| Formula | Space group | Case | Theory | Remark | Shortest In-N bond (at the N core) [Å] | Longest In-N bond (at the N core) [Å] |
|---|---|---|---|---|---|---|
| InN | P63mc | basal 30° Shockley partial, Burgers vector 1/3⟨1-100⟩, line along ⟨11-20⟩, glide plane (0001), core structure: glide set, unreconstructed, dipole array with cores 17 Å apart | DFT-r2SCAN | not checked against measurements; the cell has little or no gap, so it may not be converged | 2.08 | 2.22 |